When Ir on W's site in W2C (space group P-31m) is calculated with RPBE on r²SCAN geometries (remark: not checked against measurements), the heat of solution of iridium (references: bulk Ir and bulk W) is 1.12 eV.
When an interstitial antimony atom (Sb_{i}) in hexagonal niobium diboride (space group P6/mmm) is calculated with optB86b-vdW on r²SCAN geometries (remark: not checked against measurements; it pushes an atom of B off its site), the solution energy of Sb relative to bulk Sb is 13.50 eV.
When interstitial N in Ti5Si3 (space group P63/mcm) (most stable site, N next to 6 Ti, N taken from N2 gas) is calculated with r²SCAN+rVV10 on rescaled r²SCAN geometries (remark: not checked against measurements), the solution energy E_sol excluding zero-point energy is -4.07 eV and the dissolution energy with r2SCAN zero-point correction is -4.06 eV.
When O at a vacancy trap on the Si sublattice of hexagonal vanadium disilicide (space group P6222) (O next to 1 Si and 2 V, including the vacancy's formation, O taken from O2 gas, removed Si referred to the pure element) is calculated with r²SCAN (remark: not checked against measurements), the solution energy E_sol excluding zero-point energy is 0.40 eV and the ZPE-corrected solution energy is 0.44 eV.
When an added Sb atom in a-Ta2N (relaxed from the largest voids, mean over sites) is calculated with RPBE on r²SCAN geometries (remark: not checked against measurements; a learned potential made the glass; an estimate, as the glass settled further at some sites), the solution energy relative to bulk Sb is 0.76 eV.
When a substitutional bismuth impurity at the rhodium site (BiRh) in cubic rhodium aluminide (space group Pm-3m) (rich limits set by the pure elements or spontaneous vacancies, ignoring other compounds) is calculated with PBEsol on r²SCAN geometries (remark: not checked against measurements; may not be converged with the cell's size), the defect formation energy of dissolved Bi, Rh-rich chemical potentials, bulk Bi reference is 6.24 eV and the defect formation energy of dissolved Bi, Al-rich chemical potentials, bulk Bi reference is 4.31 eV.
We ran optB86b-vdW on r²SCAN geometries on a substitutional calcium impurity at the aluminum site (CaAl) in cubic intermetallic OsAl (space group Pm-3m) (rich limits set by the pure elements or spontaneous vacancies, ignoring other compounds) (remark: not checked against measurements) and found that its defect formation energy of dissolved Ca, Os-rich chemical potentials, bulk Ca reference is 2.61 eV and its defect formation energy of dissolved Ca, Al-rich chemical potentials, bulk Ca reference is 3.35 eV.
We ran PBEsol on r²SCAN geometries on a substitutional yttrium impurity at the tungsten site (YW) in cubic tungsten mononitride (space group Pm-3m) (remark: not checked against measurements) and found that its heat of solution of yttrium (references: bulk Y and bulk W) is 1.28 eV.
We ran RPBE on r²SCAN geometries on an interstitial nickel atom (Ni_{i}) in tetragonal tantalum (space group P42/mnm) (remark: not checked against measurements) and found that its solution energy of Ni relative to bulk Ni is 1.40 eV.
When a substitutional copper impurity at the silicon site (CuSi) in hexagonal palladium silicide (space group P-62m) (the lowest of the inequivalent sites) is calculated with optB86b-vdW on r²SCAN geometries (remark: not checked against measurements), the heat of solution of copper (references: bulk Cu and bulk Si) is 1.68 eV.
We ran PBEsol on r²SCAN geometries on a substitutional aluminum impurity at the iridium site (AlIr) in orthorhombic iridium monosilicide (space group Pnma) (rich limits set by the pure elements or spontaneous vacancies, ignoring other compounds) (remark: not checked against measurements) and found that its defect formation energy of dissolved Al, Ir-rich chemical potentials, bulk Al reference is 0.55 eV and its defect formation energy of dissolved Al, Si-rich chemical potentials, bulk Al reference is -0.90 eV.
We ran PBEsol on rescaled r²SCAN geometries on Br trapped at a vacancy of N in TaN (space group P-6m2) (Br next to 6 Ta and 8 N, including the vacancy's formation, Br taken from Br2 gas, removed N referred to the pure element) (remark: not checked against measurements) and found that its solution energy E_sol excluding zero-point energy is 7.90 eV and its dissolution energy with r2SCAN zero-point correction is 7.95 eV.
We ran DD-PBE0 on r²SCAN geometries on an added W atom in a-SiO2 (charge +3, Fermi level at mid-gap, mean over cells' lowest sites) (remark: not checked against measurements; a learned potential made the glass) and found that its incorporation energy relative to an isolated W atom is -0.11 eV.
When interstitial Ir in TiSi2 (space group Fddd) is calculated with RPBE on r²SCAN geometries (remark: not checked against measurements), the solution energy of Ir relative to bulk Ir is 1.56 eV.
When a substitutional potassium dopant (KAg) in cubic silver (space group Fm-3m) is calculated with optB86b-vdW on r²SCAN geometries (remark: not checked against measurements), the solution energy of K relative to bulk K is 1.23 eV.
We ran PBEsol on r²SCAN geometries on Zn on Si's site in RuSi (space group Pm-3m) (remark: not checked against measurements; may not be converged with the cell's size) and found that its heat of solution of zinc (references: bulk Zn and bulk Si) is 0.46 eV.
We ran PBEsol on r²SCAN geometries on a substitutional zinc impurity at the aluminum site (ZnAl) in cubic platinum dialuminide (space group Fm-3m) (remark: not checked against measurements) and found that its heat of solution of zinc (references: bulk Zn and bulk Al) is 0.83 eV.
When an extra Ta atom in amorphous Ta2N (relaxed from the largest voids, mean over sites) is calculated with r²SCAN (remark: not checked against measurements; a learned potential made the glass; the glass settled further at some sites), the solution energy relative to bulk Ta is 0.14 eV.
We ran r²SCAN on an interstitial metal atom, Nb, in a-SiN:H with hydrogen concentration of 20 at.% (charge +3, Fermi level at mid-gap, mean over cells' lowest sites) (remark: not checked against measurements; the glass is a bond-switching model; the guest binds to a flaw of the glass in some cells) and found that its solution energy relative to bulk Nb is 4.09 eV and its incorporation energy relative to an isolated Nb atom is -2.33 eV.
When P trapped at a vacancy in Ni (space group Fm-3m) (ferromagnetic, P next to 12 Ni, including the vacancy's formation, P taken from PH3 with release of H2) is calculated with RPBE (remark: not checked against measurements), the solution energy E_sol excluding zero-point energy is -0.69 eV and the ZPE-corrected solution energy is -0.89 eV.
We ran RPBE on r²SCAN geometries on a substitutional antimony impurity at the nitrogen site (SbN) in trigonal diniobium nitride (space group P-31m) (the lowest of the inequivalent sites) (remark: not checked against measurements) and found that its heat of solution of antimony (references: bulk Sb, N2) is 8.03 eV.
We ran PBEsol on r²SCAN geometries on a substitutional platinum impurity at the niobium site (PtNb) in hexagonal niobium disilicide (space group P6222) (remark: not checked against measurements) and found that its heat of solution of platinum (references: bulk Pt and bulk Nb) is 1.66 eV.
We ran PBEsol on r²SCAN geometries on an extra Mo atom in amorphous Na2Si2O5 (charge 0, mean over cells' lowest sites) (remark: not checked against measurements; a learned potential made the glass; this method may prefer other sites) and found that its solution energy relative to bulk Mo is 4.00 eV and its incorporation energy relative to an isolated Mo atom is -3.12 eV.
When one H2O molecule in GeSe2 in non-crystalline form (at one cell's lowest site, centred 3.08 Å from the nearest atom of the undisturbed glass, closest contact H to Se 2.54 Å) is calculated with PBE0-D3(BJ) on r²SCAN+rVV10 geometries (remark: not checked against measurements; a learned potential made the glass), the dissolution energy (referenced to the free gas, negative if favorable) is -0.51 eV.
When a substitutional yttrium impurity at the silicon site (YSi) in orthorhombic dinickel silicide (space group Pnma) (rich limits set by the pure elements or spontaneous vacancies, ignoring other compounds) is calculated with RPBE on r²SCAN geometries (remark: not checked against measurements), the defect formation energy of dissolved Y, Ni-rich chemical potentials, bulk Y reference is 0.31 eV and the defect formation energy of dissolved Y, Si-rich chemical potentials, bulk Y reference is 1.85 eV.
When an extra V atom in amorphous Ti47N33O20 (relaxed from the largest voids, mean over sites) is calculated with r²SCAN (remark: not checked against measurements; a learned potential made the glass; an estimate, as the glass settled further at some sites), the solution energy relative to bulk V is 0.21 eV.
We ran RPBE on r²SCAN geometries on a substitutional manganese impurity at the molybdenum site (MnMo) in tetragonal molybdenum disilicide (space group I4/mmm) (rich limits set by the pure elements or spontaneous vacancies, ignoring other compounds) (remark: not checked against measurements; may not be converged with the cell's size) and found that its defect formation energy of dissolved Mn, Mo-rich chemical potentials, bulk Mn reference is 0.88 eV and its defect formation energy of dissolved Mn, Si-rich chemical potentials, bulk Mn reference is -0.50 eV.
When a substitutional chromium impurity at the rhodium site (CrRh) in orthorhombic rhodium silicide (space group Pnma) is calculated with PBEsol on r²SCAN geometries (remark: not checked against measurements), the heat of solution of chromium (references: bulk Cr and bulk Rh) is 1.75 eV.
When interstitial Fe in Ta4N5 (space group I4/m) is calculated with RPBE on r²SCAN geometries (remark: not checked against measurements), the solution energy of Fe relative to bulk Fe is 2.21 eV.
We ran HSE06 on r²SCAN geometries on an added In atom in a-Ta3N5 (charge +3, Fermi level at mid-gap, mean over cells' lowest sites) (remark: not checked against measurements; a learned potential made the glass) and found that its incorporation energy relative to an isolated In atom is -3.88 eV.
When vacancy-trapped nitrogen in cubic gold (space group Fm-3m) (N next to 3 Au, including the vacancy's formation, N taken from NH3 with release of H2) is calculated with r²SCAN+rVV10 on rescaled r²SCAN geometries (remark: not checked against measurements), the solution energy E_sol excluding zero-point energy is 5.17 eV and the dissolution energy with r2SCAN zero-point correction is 4.73 eV.
We ran DD-PBE0 on r²SCAN geometries on an added Rh atom in a-Hf2Si2O5N2 (charge -1, Fermi level at mid-gap, mean over cells' lowest sites) (remark: not checked against measurements; a learned potential made the glass) and found that its incorporation energy relative to an isolated Rh atom is -2.10 eV.